Computed values

r²SCAN run on CrVTa (No. 74) finished: bulk modulus K = 235 GPa
r²SCAN run on Y2CO (No. 15) finished: bulk modulus K = 139 GPa
r²SCAN run on La10Ge4N3 (No. 139) finished: bulk modulus K = 69 GPa
r²SCAN+rVV10 run on VK3S4 (No. 62) finished: bulk modulus K = 23 GPa
r²SCAN run on BaSrGa3 (Cmcm) finished: bulk modulus K = 29 GPa
r²SCAN run on Al3Rh2Ba (No. 63) finished: bulk modulus K = 99 GPa
r²SCAN run on ordered Hf0.5Zr0.5Rh3 (No. 123) finished: bulk modulus K = 235 GPa
r²SCAN+rVV10 run on AlK3P2 (No. 2) finished: bulk modulus K = 22 GPa
r²SCAN run on AlFeSi (No. 107) finished: bulk modulus K = 164 GPa
r²SCAN+rVV10 run on ZrSeS (P3m1) finished: bulk modulus K = 36 GPa
r²SCAN run on Pd3Mg2Sc2 (No. 166) finished: bulk modulus K = 87 GPa
r²SCAN run on IrRhSr2O8 (No. 2) finished: bulk modulus K = 69 GPa
r²SCAN run on Na11Li5Ba14N6 (F-43m) finished: bulk modulus K = 10 GPa
r²SCAN run on Zn11CuHf (No. 12) finished: bulk modulus K = 113 GPa
r²SCAN+rVV10 run on TiCu2Se3 (No. 11) finished: bulk modulus K = 34 GPa
r²SCAN run on Al3Cu2CoZrSc2 (No. 38) finished: bulk modulus K = 115 GPa
r²SCAN run on Hf2Co2Sn (Cmmm) finished: bulk modulus K = 119 GPa
r²SCAN run on ordered Ga0.25Al0.75P (No. 215) finished: bulk modulus K = 90 GPa
r²SCAN run on Ag7Yb2 (No. 63) finished: bulk modulus K = 78 GPa
r²SCAN run on Fe2Ho2Si2C (No. 12) finished: bulk modulus K = 112 GPa
r²SCAN run on TaY3O7 (No. 2) finished: bulk modulus K = 166 GPa
r²SCAN run on BaCuSe2O6 (No. 31) finished: bulk modulus K = 44 GPa
r²SCAN+U run on V3SnO9 (No. 9) finished: bulk modulus K = 40 GPa
r²SCAN run on YAu4Zn2 (I4/mmm) finished: bulk modulus K = 125 GPa